Task: estimate the DFT (LDA) result for LaMn2Ga2 (I4/mmm) (remark: not the ground state; doubtful: it includes the strain energy of another functional's geometry).
Answer: ΔH$_f$ -0.11 eV per atom